- monoclinic copper chromium selenide (Cu2Cr5Se8) (Pm): r2SCAN+rVV10 density 5.86 g/cc, cohesive energy per atom 3.92 eV atom⁻¹, total density of states (TDOS) at EF 0.194 per eV per atom
- Ni2GeO4 (Fd-3m): r2SCAN+U density 6.03 g/cc, energy relative to competing phases -49 meV atom⁻¹
- hexagonal terbium copper silicide (TbCuSi) (P6_3/mmc): r2SCAN density 7.43 g/cc, energy relative to competing phases -71 meV atom⁻¹, total density of states (TDOS) at EF 0.39 per eV per atom
- hexagonal tungsten pentaboride (P-6m2): r2SCAN density 8.02 g/cc, energy relative to competing phases 31 meV atom⁻¹, cohesive energy per atom 6.66 eV atom⁻¹, total density of states (TDOS) at EF 0.17 per eV per atom